First-principles data

Crystal, Symmetry, Case, Method, Remark, Result
Cd1 Cu1, "Pm-3m, No. 221", +1% biaxial strain in the (001) plane, r2SCAN, -, volume 15.8 Å³/atom
LiCH3S3, "Pna21, No. 33", -, r2SCAN+D4, doubtful, hole mass (harmonic mean over directions) 3.145 m_e